Simulation summary

When Mg2Pd3As in R-3m, rhombohedral is calculated with SevenNet-0 (machine-learned potential), the lowest optical phonon frequency at Γ (imaginary shown as negative) is -46.47 cm-1.

When HfNbInC in P-3m1, trigonal is calculated with MS-PBEl, the calculated VBM–CBM gap is 0.00 eV.